First-principles data

formula; symmetry; system; theory; remark; result
ε-InSe; -; Mo substituting for In (site 2 of 2), 1 in 16; r2SCAN; -; "total magnetization of the cell 3 μB; highest spin magnetic moment among all atomic sites 2.079 μB"
AuI2Rb3(100) surface; I4/mmm; 7.6 Å film; HSE06; -; "mean nearest-neighbour distance 3.612 Å; distance between the top and bottom atomic planes of the slab 5.196 Å; minimum atomic pair distance r_min 3.539 Å"
AuPt(110) surface; P4/nmm; 7.9 Å film; r2SCAN; -; DOS within ~0.2 eV of EF 0.773 states/eV per atom
η-Fe5Si3; -; Sb substituting for Fe (15-fold site), 1 in 20; HSE06; doubtful; total magnetization of the cell 39.71 μB